Simulation summary

DFT-PBE predicts that a neutral Sn-on-Si antisite (site 2 of 2) in trigonal SnSi2Ge3 (No. 156) (supercell size: 24 atoms) has a N(E) within ~0.4 eV of E_F of 0.076 states/eV per atom. PBE+D3(BJ) gives trigonal lithium indium telluride (No. 156) (remark: doubtful: so small a gap may close between the k-points) a calculated energy band gap of 0.0 eV. Experimentally, LiInTe2 (chalcopyrite, I-42d) has a band gap of 1.46 eV. rSCAN predicts that monoclinic Cd3ZnSe2Te2(010) (No. 8) (slab thickness = 11.1 Å) (remark: doubtful: it includes the strain energy of another functional's geometry) has an E_surf of 0.3 J/m2. PET-MAD-S 1.6 (machine-learned potential) gives monoclinic Sc5InN6 (No. 12) a compression modulus of 192 GPa. DFT-PBEsol predicts that orthorhombic IrCu2Al3(010) (No. 65) (slab thickness = 18.8 Å) has a work function of 4.8 eV. PBE+D3(BJ) gives a sheet of NiClBr (R3m) (2 layers) a net magnetization of 0.7 Bohr magnetons per atom. DFT-r2SCAN gives monoclinic Ge2BiSbTe4Se (No. 8) (remark: doubtful: so small a gap may close between the k-points) a calculated energy band gap of 0.1 eV. RPBE predicts that a neutral Al-on-As antisite in trigonal Al6PN2As3 (No. 157) (36-atom simulation cell, with respect to the elemental phases) (remark: doubtful: it includes the strain energy of another functional's geometry) has a ΔE_f of 2.5 eV. DFT-PBEsol predicts that orthorhombic TiMo(010) (No. 65) (slab thickness = 11.6 Å) has a calculated energy band gap of 0.0 eV. DFT-r2SCAN predicts that the (100) surface of W2MoSi6 (C2/m) (3.9 Å film) has a N(E) within ~0.2 eV of E_F of 0.781 states/eV per atom. DFT-PBEsol predicts that orthorhombic CdZnO2 (No. 65) has a ρ_calc of 6.029 g/cm³, an avg. NN distance r_NN of 2.014 angstrom, a unit-cell parameter a of 7.891 angstrom, a lattice parameter b of 8.699 angstrom, a cell length c of 3.367 angstrom and a mean Cd–neighbor distance (4 nearest neighbors) of 2.185 angstrom. DFT-r2SCAN predicts that Zr2CN (R-3m) has a N(E) within ~0.4 eV of E_F of 0.241 states/eV per atom.